DFT results

Formula; Space group; Method; Remark; Result
SrAg2PbS4; I-42m; PET-OMat-S (machine-learned potential); -; "arithmetic mean of the Voigt and Reuss shear moduli 11.88 GPa; Hill-averaged Young's modulus 32.74 GPa; Poisson's ratio (Voigt–Reuss–Hill average) 0.377"
RbKNa4H6; C2/m; r2SCAN+D4; doubtful; hole conductivity effective mass (directional harmonic mean) 1.743 m0